Calculated properties

Q: What does derived from AMSET without the carriers' screening of phonons (r2SCAN's bands fitted to HSE06's, with spin-orbit coupling), and from the phonons' Boltzmann equation (r2SCAN+rVV10) give for the lithium strontium antimonide LiSrSb (space group Pnma)?
A: The maximum p-type thermoelectric figure of merit at 900 K (κ_L scaled from 300 K) is 0.472.

Q: What does derived from AMSET without the carriers' screening of phonons (r2SCAN's bands fitted to HSE06's, with spin-orbit coupling), and from the phonons' Boltzmann equation (r2SCAN) give for In4Sb2S9 (space group P-3c1)?
A: The maximum p-type thermoelectric figure of merit at 900 K (κ_L scaled from 300 K) is 0.64.

Task: estimate the derived from AMSET without the carriers' screening of phonons (r2SCAN's bands fitted to HSE06's, with spin-orbit coupling), and from the phonons' Boltzmann equation (r2SCAN+rVV10) result for CdZnTe2 (space group I-42d).
Answer: maximum p-type thermoelectric figure of merit at 900 K (κ_L scaled from 300 K) 0.691

Task: estimate the derived from AMSET without the carriers' screening of phonons (r2SCAN's bands fitted to HSE06's, with spin-orbit coupling), and from the phonons' Boltzmann equation (r2SCAN) result for BeMgSi2As4 (space group I-4).
Answer: maximum p-type thermoelectric figure of merit at 900 K (κ_L scaled from 300 K) 0.332

Task: estimate the derived from AMSET without the carriers' screening of phonons (r2SCAN's bands fitted to HSE06's, with spin-orbit coupling), and from the phonons' Boltzmann equation (r2SCAN+rVV10) result for Sr2SeS (space group R-3m).
Answer: maximum p-type thermoelectric figure of merit at 900 K (κ_L scaled from 300 K) 0.125

Task: estimate the derived from AMSET without the carriers' screening of phonons (r2SCAN's bands fitted to HSE06's, with spin-orbit coupling), and from the phonons' Boltzmann equation (r2SCAN+rVV10) result for Mg2CdSe3 (space group Cmc21) (temperature: 300).
Answer: maximum p-type thermoelectric figure of merit at 900 K (κ_L scaled from 300 K) 0.309

Task: estimate the derived from AMSET without the carriers' screening of phonons (r2SCAN's bands fitted to HSE06's, with spin-orbit coupling), and from the phonons' Boltzmann equation (r2SCAN) result for the magnesium boride MgB4 (space group Pnma).
Answer: maximum p-type thermoelectric figure of merit at 900 K (κ_L scaled from 300 K) 0.176

Q: What does derived from AMSET without the carriers' screening of phonons (r2SCAN's bands fitted to HSE06's, with spin-orbit coupling), and from the phonons' Boltzmann equation (r2SCAN) give for AgZn2InS4 (space group I-42m)?
A: The maximum p-type thermoelectric figure of merit at 900 K (κ_L scaled from 300 K) is 0.857.

Q: What does derived from AMSET without the carriers' screening of phonons (r2SCAN's bands fitted to HSE06's, with spin-orbit coupling), and from the phonons' Boltzmann equation (r2SCAN) give for chalcopyrite ZnSiAs2 (space group I-42d)?
A: The maximum p-type thermoelectric figure of merit at 900 K (κ_L scaled from 300 K) is 0.519.

Q: What does derived from AMSET without the carriers' screening of phonons (r2SCAN's bands fitted to HSE06's, with spin-orbit coupling), and from the phonons' Boltzmann equation (r2SCAN+rVV10) give for rock-salt BaTe (space group Fm-3m)?
A: The maximum p-type thermoelectric figure of merit at 900 K (κ_L scaled from 300 K) is 0.213.

Task: estimate the derived from AMSET without the carriers' screening of phonons (r2SCAN's bands fitted to HSE06's, with spin-orbit coupling), and from the phonons' Boltzmann equation (r2SCAN+rVV10) result for the cesium tin selenide CsSnSe3 (space group P-1).
Answer: maximum p-type thermoelectric figure of merit at 900 K (κ_L scaled from 300 K) 0.52

Q: What does derived from AMSET without the carriers' screening of phonons (r2SCAN's bands fitted to HSE06's, with spin-orbit coupling), and from the phonons' Boltzmann equation (r2SCAN+rVV10) give for ZrSnO3 (space group R-3)?
A: The maximum p-type thermoelectric figure of merit at 900 K (κ_L scaled from 300 K) is 0.060.

Q: What does derived from AMSET without the carriers' screening of phonons (r2SCAN's bands fitted to HSE06's, with spin-orbit coupling), and from the phonons' Boltzmann equation (r2SCAN) give for the magnesium silicide Mg2Si (space group Fm-3m)?
A: The maximum p-type thermoelectric figure of merit at 900 K (κ_L scaled from 300 K) is 0.988.